Computed values

ordered Mg0.5Cd0.5Se (R3m), under biaxial strain of +0.5% in the (10-10) plane by DFT-r2SCAN => cell volume per atom 27.7 Å3/atom
RbAgCuBr4 (P42/mmc), +2% biaxial strain in the (100) plane, other dimensions held by DFT-PBEsol => mean nearest-neighbour distance 2.622 Å, d_min(Br–first shell) 2.439 Å, longest center-to-vertex distance in the Br coordination polyhedron 2.651 Å
SiGe (P3m1) by DFT-PBEsol => unit cell dimension a 3.913 Å, c 12.82 Å, ρ_calc 3.934 g/cm3, mean nearest-neighbour distance 2.382 Å
Zr2CN (P4/mmm), under biaxial strain of +1.5% in the (100) plane by PET-MAD-S 1.6 (machine-learned potential) => lowest zone-centre optic mode frequency (negative when imaginary) 183.3 cm⁻¹